| Formula | Space group | Case | Functional | Remark | Isotropic hyperfine constant a(²⁹Si) [MHz] | ²⁹Si anisotropic hyperfine parameter b (with A∥ = a + 2b) [MHz] |
|---|---|---|---|---|---|---|
| alpha-quartz SiO2 | P3221, no. 154 | Al_Si-Sn_Si pair, charge 0, spin 1/2, about C1 symmetry, nucleus: Si with 4 O at 1.60 to 1.62 Å, 4.62 Å from the atom with the most spin | PBEsol on HSE06 geometries | HSE06, which gave the structure, may spread the hole too far; the isotropic part lacks core polarization | 0.73 | -0.09 |